First-principles data

r2SCAN run on beta-Ga2O3 (C2/m), defect pair of Al at the Ga position and a vacancy on the O sublattice (Al_Ga–V_O), on the Ga site with 6 O neighbours at a mean 2.00 Å and the O site with 4 Ga neighbours at a mean 2.01 Å, net spin 0 μB at charge +2 and 1 μB at charge +1, in a metastable form at charge +1 (remark: one charge is never the lowest (negative U); it has rearranged away from the named sites; the pair isn't bound at some charges) finished: configuration-coordinate difference ΔQ between the q = +2 and q = +1 equilibrium geometries = 2.53 amu^½ Å, largest atomic displacement between the +2 and +1 charge states = 0.14 Å
HISS run on Si-I, defect pair of a substitutional Ge impurity and a substitutional N impurity (Ge_Si–N_Si), net spin 1 μB at charge 0 and 0 μB at charge -1 finished: configuration-coordinate difference ΔQ between the q = 0 and q = -1 equilibrium geometries = 2.88 amu^½ Å, largest atomic displacement between the 0 and -1 charge states = 0.29 Å
HSE06 run on wurtzite AlN (P63mc), Mo at the Al position (Mo_Al), net spin 2 μB at charge +1 and 1 μB at charge 0 (remark: the spin is unsure) finished: configuration-coordinate difference ΔQ between the q = +1 and q = 0 equilibrium geometries = 1.90 amu^½ Å, largest atomic displacement between the +1 and 0 charge states = 0.17 Å
r2SCAN run on α-Al2O3 (R-3c), Be at the Al position (Be_Al), net spin 3 μB at charge +2 and 2 μB at charge +1 (remark: the spin is unsure; one charge would lose its carrier to a band) finished: configuration-coordinate difference ΔQ between the q = +2 and q = +1 equilibrium geometries = 1.03 amu^½ Å, largest atomic displacement between the +2 and +1 charge states = 0.11 Å
r2SCAN run on baddeleyite (ZrO2), As at the O position (As_O), on the O site with 3 Zr neighbours at a mean 2.09 Å, net spin 1 μB at charge 0 and 0 μB at charge -1 (remark: it has rearranged away from the named sites; one charge is never the lowest (negative U)) finished: configuration-coordinate difference ΔQ between the q = 0 and q = -1 equilibrium geometries = 2.09 amu^½ Å, largest atomic displacement between the 0 and -1 charge states = 0.14 Å
DD-r2SCAN run on zinc-blende InP (F-43m), In on P's site, net spin 1 μB at charge -1 and 0 μB at charge -2 finished: configuration-coordinate difference ΔQ between the q = -1 and q = -2 equilibrium geometries = 3.09 amu^½ Å, largest atomic displacement between the -1 and -2 charge states = 0.12 Å
r2SCAN run on rutile GeO2 (P42/mnm), Cu at the Ge position (Cu_Ge), net spin 2 μB at charge -1 and 1 μB at charge -2 finished: configuration-coordinate difference ΔQ between the q = -1 and q = -2 equilibrium geometries = 1.02 amu^½ Å, largest atomic displacement between the -1 and -2 charge states = 0.08 Å
DD-r2SCAN run on 4H-SiC (P63mc), defect pair of As at the Si position and Sc at the Si position (As_Si–Sc_Si), on the hexagonal site of Si and the quasi-cubic site of Si, net spin 1 μB at charge +1 and 0 μB at charge 0 finished: configuration-coordinate difference ΔQ between the q = +1 and q = 0 equilibrium geometries = 1.09 amu^½ Å, largest atomic displacement between the +1 and 0 charge states = 0.13 Å
r2SCAN run on zinc-blende ZnS, vacancy on the Zn sublattice (V_Zn), net spin 1 μB at charge +1 and 0 μB at charge 0 (remark: the spin is unsure; one charge would lose its carrier to a band) finished: configuration-coordinate difference ΔQ between the q = +1 and q = 0 equilibrium geometries = 1.46 amu^½ Å, largest atomic displacement between the +1 and 0 charge states = 0.09 Å
HSE06 run on interstitial O near the interface of SiO2 on Si3N4, 3.0 Å into the amorphous SiO2 from interface 1, bonded to 2 Si at charge 0, bonded to 2 Si at charge -2 (remark: one site in one model; the defect moves or rebonds away from this site; not converged with the cell's size; this method missed its lab check; includes rebonding) finished: configuration-coordinate difference ΔQ between the 0 and -2 charge states = 21.5 amu^½ Å
DD-r2SCAN run on cubic BN, H interstitial (H_i), net spin 0 μB at charge +1 and 1 μB at charge 0 finished: configuration-coordinate difference ΔQ between the q = +1 and q = 0 equilibrium geometries = 0.89 amu^½ Å, largest atomic displacement between the +1 and 0 charge states = 0.47 Å
DD-r2SCAN run on InGaZnO4 (P2/m), Hf on In's site next to W on In's site, with its cations ordered, on the In site with 6 O neighbours at a mean 2.19 Å and the In site with 6 O neighbours at a mean 2.19 Å, net spin 1 μB at charge +3 and 2 μB at charge +2, in a metastable form at charge +2 (remark: the pair isn't bound at some charges) finished: configuration-coordinate difference ΔQ between the q = +3 and q = +2 equilibrium geometries = 1.98 amu^½ Å, largest atomic displacement between the +3 and +2 charge states = 0.13 Å
HSE06 run on zinc-blende ZnTe, H interstitial (H_i), net spin 1 μB at charge 0 and 0 μB at charge -1 (remark: one charge is never the lowest (negative U)) finished: configuration-coordinate difference ΔQ between the q = 0 and q = -1 equilibrium geometries = 14.61 amu^½ Å, largest atomic displacement between the 0 and -1 charge states = 2.39 Å
HSE06 run on interstitial O near the a-HfO2/a-In2O3 interface, 0.3 Å into the amorphous HfO2 from interface 2, bonded to 1 Hf + 2 O at charge +2, bonded to 3 Hf at charge -2 (remark: one site in one model; a metastable level; this method missed its lab check; includes rebonding) finished: configuration-coordinate difference ΔQ between the +2 and +1 charge states = 12.7 amu^½ Å
HSE06 run on A-La2O3, Ti at the La position (Ti_La), net spin 0 μB at charge -1 and 1 μB at charge -2 (remark: the spin is unsure) finished: configuration-coordinate difference ΔQ between the q = -1 and q = -2 equilibrium geometries = 2.96 amu^½ Å, largest atomic displacement between the -1 and -2 charge states = 0.33 Å
HSE06 run on wurtzite GaN (P63mc), defect pair of O at the N position and S at the N position (O_N–S_N), net spin 1 μB at charge +1 and 0 μB at charge 0 (remark: one charge is never the lowest (negative U); the pair isn't bound at some charges) finished: configuration-coordinate difference ΔQ between the q = +1 and q = 0 equilibrium geometries = 4.47 amu^½ Å, largest atomic displacement between the +1 and 0 charge states = 0.70 Å